{"formula": "electron-attachment-induced fragmentation of vapor-phase AlF(NH₂)₂ into Al(NH₂)₂⁻ and neutral F", "xc": "CCSD(T)//ωB97X-D3(BJ)", "remark": "not checked against measurements", "thermodynamic energy threshold E_thr at 0 K [eV]": 5.83}
{"formula": "Cu⁺ production in the gas phase through e⁻ + CuCl → Cu⁺ + Cl + 2e⁻", "xc": "PBE0-D3(BJ)//ωB97X-D3(BJ)", "remark": "not checked against measurements", "thermodynamic energy threshold E_thr at 0 K [eV]": 11.61}
{"formula": "amorphous InGaZnO₄ generated with a cooling rate of 3 K/ps", "case": "O atom (bonded to 3 In and 1 Zn at 1.97 to 2.45 Å), defect-free, quenched sample 8", "xc": "DFT (r2SCAN)", "remark": "such values missed their lab check; a learned potential made the glass; the sign means little, as η is near 1", "C_Q (e²qQ/h) of ¹⁷O [MHz]": 1.81, "electric field gradient asymmetry parameter": 0.92}
{"formula": "C–Ba pair (neutral atoms, isolated)", "case": "lowest electronic state found, spin-unrestricted", "xc": "scalar-relativistic r²SCAN", "⟨S²⟩ at 0.45 Å": 0.00, "⟨S²⟩ at 0.5 Å": 0.06, "⟨S²⟩ at 0.6 Å": 2.00, "⟨S²⟩ at 0.7 Å": 0.00, "⟨S²⟩ at 0.8 Å": 0.00, "⟨S²⟩ at 0.9 Å": 0.00}
{"formula": "bare Rh(111)", "case": "reacted GaMe3 (split into CH3Ga (on Rh) and 2 × CH3 (on Rh)), coverage 1.01 per nm²", "xc": "r²SCAN on r²SCAN+rVV10 geometries", "remark": "other products may be lower", "Φ_(surface+adsorbate) [eV]": 4.26}
{"formula": "beta-Si₃N₄", "case": "complex of B substituting for Si and C substituting for N, charge 0, on the N site with 3 Si at 1.73 Å", "xc": "DFT (r2SCAN)", "Bader charge of one N atom 3.0 Å from the defect center [e]": -2.32, "Bader charge of one N atom 3.2 Å from the defect center [e]": -2.31, "Si Bader charge (mean of 2 atoms, 3.2 Å from defect centre) [e]": 3.08, "Bader charge of one Si atom 3.4 Å from the defect center [e]": 3.09, "Si Bader charge (mean of 2 atoms, 3.5 Å from defect centre) [e]": 3.06, "Bader charge of one N atom 3.5 Å from the defect center [e]": -2.31}
{"formula": "bare (110) face of tungsten", "case": "reaction AlMe2(OiPr) → AlMe(OiPr)* + Me* (AlMe2(OiPr) = isopropoxodimethylaluminium), 1.13 nm² cell, gas at 10 Pa", "xc": "transition-state theory on optB88-vdW//r²SCAN+rVV10", "remark": "r2SCAN+rVV10 missed its lab check on sticking probabilities; an unconfirmed saddle; the product can fall back, so it assumes a further step that takes 1 s; with estimated vibrations", "base-10 logarithm of the per-site net rate in s⁻¹ at 150 °C, assuming no competing reactions": 3.6, "base-10 logarithm of the per-site net rate in s⁻¹ at 250 °C, assuming no competing reactions": 3.0, "base-10 logarithm of the per-site net rate in s⁻¹ at 350 °C, assuming no competing reactions": 2.5, "base-10 logarithm of the per-site net rate in s⁻¹ at 450 °C, assuming no competing reactions": 2.2}
{"formula": "gas-phase dissociative ionization e⁻ + Si(nPr)(OMe)2 → Si(OMe)2⁺ + nPr + 2 e⁻", "xc": "r²SCAN-D4//ωB97X-D3(BJ)", "remark": "not checked against measurements", "thermodynamic energy threshold E_thr at 0 K [eV]": 9.90}